Calculated properties

When Pt2GeSi in Pmc21 (+1.5% biaxial strain in the (001) plane, other dimensions held) is calculated with MACE-MPA-0 (machine-learned potential), the strain energy is 7.424 meV/atom and the mean in-plane stress σ_∥ (positive = tensile) is 4.669 GPa.
We ran GGA-PBE on KRbCd2O3 in R-3m (at 2 GPa) and found that its ΔV/V_0 is -15.31 %.
When rutile titanium dioxide in P42/mnm is calculated with revPBE (remark: doubtful: it includes the strain energy of another functional's geometry), the ΔH_f is -2.84 eV/atom. Experimentally, TiO2 (P42/mnm) has a formation enthalpy of -944 kJ/mol, or -3.261 eV/atom (rutile, 298 K).
When AuCu3-type ScIn3 in Pm-3m (-1.5% biaxial strain in the (111) plane, other dimensions held) is calculated with PET-OMat-S (machine-learned potential), the strain energy is 4.201 meV/atom and the mean in-plane stress σ_∥ (positive = tensile) is -1.995 GPa.